First-principles data

r²SCAN molecular dynamics predicts that the recoil ejection of WCl2 from the surface of initially bare W(110), then modified (added Cl: 7.1 per nm²) (kick along the outward normal to the group WCl2 as a whole with ligands that it shared with its neighbours, which has 10 W-W and 4 Cl-W bonds to the surface and whose W lies 1.93 Å below the highest atom, 0.85 nm² cell at 0 K, one trajectory after a recoil of 11.87 eV) has a peak force opposing WCl₂ ejection of 4.63 eV/Å, a vertical displacement of WCl₂ at maximum force of 1.08 Å, a polar ejection angle θ of WCl₂ at the moment of escape of 37 deg, a translational kinetic energy of WCl₂ parallel to the surface at the moment of escape of 0.20 eV, an internal kinetic energy E_kin,int of WCl₂ on clearing the surface of 0.44 eV and a substrate kinetic energy as WCl₂ escapes from the surface of 0.85 eV.